optB88-vdW gives orthorhombic Rb3I2Cl (Cmcm, #63) (remark: doubtful: it includes the strain energy of another functional's geometry) a RbI–RbCl mixing energy (P63/mmc endmembers as reference) of 22.46 meV atom⁻¹.